{"formula": "rhombohedral Y3MoSe6", "sg": "#148", "xc": "GGA-PBEsol", "atomic volume [Å³/atom]": 24.5}
{"formula": "tetragonal Ta5Cr4", "sg": "#139", "case": "-1% biaxial strain in the (110) plane", "xc": "r²SCAN", "atomic volume [Å³/atom]": 15.0}